HF in the presence of trifluoroacetic acid (TFA) at 120 °C and 10000 Pa by B3LYP-D3(BJ) (remark: the pressure is the additive's, beside 1,000 Pa of HF) -> additive-assisted transition-state energy on nitride -0.45 eV